| formula | case | functional | remark | energy of the equally strained parent crystal relative to the unstrained bulk monoclinic (P21/c) phase [meV per cation] |
|---|---|---|---|---|
| slab model of the tetragonal Hf₀.₅Zr₀.₅O₂ (110) surface (P42/nmc, free-standing, 6 cation layers) | indexed on a 3.6 × 3.6 × 5.2 Å cell, Hf and Zr in alternate planes, at -1.5% biaxial strain, bare | HSE06 on r²SCAN+rVV10 geometries | not checked against measurements | 145.6 |
| a free-standing (101) film of 8 cation layers cut from polar orthorhombic (Pca21) ZrO2 | polar axis c, at -3% biaxial strain, bare, faces named by its polarization as cut | HSE06 on r²SCAN+rVV10 geometries | not checked against measurements | 134.9 |
| free-standing HfO₂ slab (parent phase: polar orthorhombic Pca21, orientation: (001), cation layers: 6) | polar axis c, at +3% biaxial strain, bare, faces named by its polarization as cut | r²SCAN on r²SCAN+rVV10 geometries | not checked against measurements | 132.0 |